Calculated properties

| Crystal | Symmetry | Functional | Remark | Result |
|---|---|---|---|---|
| PrIr4B4 | P42/n, no. 86 | r2SCAN meta-GGA | - | mean imaginary dielectric constant ε₂ due to interband transitions at wavelengths of 800 to 2500 nm 25 |
| LaAg6Zn2 | P4/mmm, no. 123 | r2SCAN meta-GGA | - | spectral extent of optical hyperbolicity 0.00 eV; mean imaginary dielectric constant ε₂ due to interband transitions at wavelengths of 800 to 2500 nm 60 |
| LaY2C6 | C2/m, no. 12 | r2SCAN meta-GGA | - | mean Bader effective charge Q_B of La 1.79 e; mean Bader effective charge Q_B of Y 1.98 e; mean Bader effective charge Q_B of C -0.96 e |
| C4H10Cu2I2N2 | C2/c | r²SCAN+rVV10 | - | energy above the convex hull 152 meV atom⁻¹; cohesive energy 3.93 eV atom⁻¹; ρ_calc 3.39 g/cm^3; E_form (SOC) -0.177 eV atom⁻¹ |
| Fe2Al5 | P63/mmc | r2SCAN meta-GGA | - | mean Bader atomic volume of iron 25.4 Å3; mean Bader atomic volume of aluminum 9.3 Å3 |
| C28H22Ag2Cl2O8 | P-1 | HSE06 hybrid DFT | - | computed band-gap energy 2.6 eV |
| C12H12CoN10O2S2 | P21/c, no. 14 | r²SCAN+rVV10 | - | saturation magnetic polarisation J_s 0.083 T |
| Zn5In | Cmmm, no. 65 | r2SCAN meta-GGA | - | spectral reflectance R(λ) at 450 nm 81 %; spectral reflectance R(λ) at 550 nm 78 %; spectral reflectance R(λ) at 633 nm 91 %; spectral reflectance R(λ) at 650 nm 93 % |
| BaGeO3 | P-1, no. 2 | r2SCAN meta-GGA | - | single-crystal elastic constant C45 0.6 GPa; single-crystal elastic constant C46 -2.7 GPa; single-crystal elastic constant C56 1.7 GPa |
| Rb3Ce2InSe6 | C2/m, no. 12 | r²SCAN+rVV10 | - | m_e* 1.10 m_e |
| C16H12Cl2O2 | P-1, no. 2 | r²SCAN+SOC | - | valence-band spin splitting Δ_v 0.00 meV; valence-band linear Rashba/Dresselhaus spin-splitting coefficient 0.00 eV Å; spin-orbit-induced spin splitting in the conduction band 0.00 meV; spin-splitting parameter α of the conduction band 0.00 eV Å |
| ordered In2.5Ga0.5Bi | Pbam, no. 55 | r²SCAN+rVV10 | - | volume per atom 27 Å3/atom |
| C17H12FNO | P-1, no. 2 | r²SCAN+rVV10 | - | m_e* 6.10 m_e |
| Cu5Au6As | Immm, no. 71 | r2SCAN meta-GGA | - | mean Bader effective charge Q_B of Cu 0.38 e; mean Bader effective charge Q_B of Au -0.32 e; mean Bader effective charge Q_B of As 0.04 e |
| YMg2Au | F-43m, no. 216 | r2SCAN meta-GGA | - | ħω_p (intraband, unscreened) 3.42 eV; lowest volume plasmon energy E_p 12.12 eV; plasmonic figure of merit −ε′/ε″ at 633 nm 0.26; opaque-surface solar absorptance α_sol 45 %; T_vis of a 10 nm film 43 %; mean imaginary dielectric constant ε₂ due to interband transitions at wavelengths of 800 to 2500 nm 36 |
| SrYAuSe2S | Cmcm, no. 63 | r2SCAN meta-GGA | - | minimum gold–sulfur bond distance d_min 2.56 Å; minimum gold–selenium bond distance d_min 2.59 Å; minimum yttrium–sulfur bond distance d_min 2.84 Å; minimum strontium–sulfur bond distance d_min 3.02 Å |
| K4V2S7 | C2/m, no. 12 | r²SCAN+rVV10 | - | m_e* 3.00 m_e |
| FrAgGeF6 | P312, no. 149 | r2SCAN meta-GGA | - | absolute value of the nuclear quadrupole coupling constant of germanium 0.361 MHz; Ge NQR frequency ν_NQR (highest line) 0.060 MHz; EFG V_zz (F) 12.8 ×10²¹ V/m²; η_Q(F) 0.24 |
| Na3Sr3AlP4 | P63mc, no. 186 | r²SCAN+rVV10 | - | mean Bader effective charge Q_B of Na 0.81 e; mean Bader effective charge Q_B of Sr 1.40 e; mean Bader effective charge Q_B of Al 2.06 e; mean Bader effective charge Q_B of P -2.17 e |
| C32H32CuN2O10 | P-1 | r²SCAN+rVV10 | - | saturation magnetic polarisation J_s 0.016 T |
| C11H9F3N4O7S | P-1 | r²SCAN+rVV10 | - | mean Bader effective charge Q_B of C 0.47 e; mean Bader effective charge Q_B of H 0.15 e; mean Bader effective charge Q_B of O -0.87 e; mean Bader effective charge Q_B of N -0.48 e; mean Bader effective charge Q_B of S 3.53 e; mean Bader effective charge Q_B of F -0.68 e |
| Y6GeSe3S2 | C2/m, no. 12 | HSE06 hybrid DFT | - | computed band-gap energy 0.0 eV |
| Nd2Mn3Sb4S12 | P-1 | r2SCAN meta-GGA | 4f levels left out | energy above the convex hull 10 meV atom⁻¹; ρ_calc 4.68 g/cm^3; net non-4f magnetic moment 0.00 μB per formula unit; E_form (SOC) -1.021 eV atom⁻¹ |
| La2RhAuGa | P21/m, no. 11 | r2SCAN meta-GGA | - | minimum rhodium–gallium bond distance d_min 2.50 Å; minimum gold–gallium bond distance d_min 2.72 Å; minimum lanthanum–rhodium bond distance d_min 2.89 Å |